interstitial O near the interface of Al2SiO5 on GaN(0001), 1.3 Å into the amorphous Al2SiO5 from interface 2, the N face, (000-1), of GaN against Al2SiO5, bonded to 2 Al + 1 Si at charge +2, bonded to 3 Al at charge -2 | HSE06 (remark: one site in one model; the glass itself may hold the carrier; the defect moves or rebonds away from this site; this method missed its lab check) | (+1/0) charge transition level above the VBM of GaN: 0.17 eV | energy from the +1/0 defect transition level up to the GaN CBM: 3.04 eV | (+1/0) charge transition level above the VBM of amorphous Al2SiO5: 1.10 eV | energy from the +1/0 transition level up to the amorphous Al2SiO5 CBM: 4.62 eV
a Ga vacancy near the interface of SiO2 on the polar faces of GaN, 6.0 Å into the GaN from interface 1, the Ga face, (0001), of GaN against SiO2, at a site bonded to 4 N | HISS (remark: one site in one model; not converged with the cell's size; an unsure charge correction; the same calculation in HSE06 missed its lab check) | (-1/-2) charge transition level above the VBM of GaN: 2.16 eV | (-2/-3) charge transition level above the VBM of GaN: 2.63 eV
SH-treated Si dangling bond (N3 back-bonded) near the Si3N4/GaN interface on the polar faces, N-face (000-1) GaN/a-Si3N4 interface 2, 1.0 Å into the Si3N4 | HISS (remark: one site in one model; a metastable level in HSE06; the glass itself may hold the carrier; a lower structure may be missing; the passivant also bonds to other atoms; the passivant doesn't stay bonded at the defect; the defect moves or rebonds away from this site; the same calculation in HSE06 missed its lab check) | (+3/+2) charge transition level above the VBM of GaN: 0.71 eV
Ca on Ga's site with added H near the interface of Al2O3 on GaN(0001), d = 3.3 Å into GaN, interface 1: Ga-polar GaN(0001)/Al2O3 | r²SCAN (remark: one site in one model; one charge is only metastable; involves a charge at which the stack's own anions bond to each other; its depth differs with its charge; the same calculation in HSE06 missed its lab check) | (+2/0) charge transition level above the VBM of GaN: -0.29 eV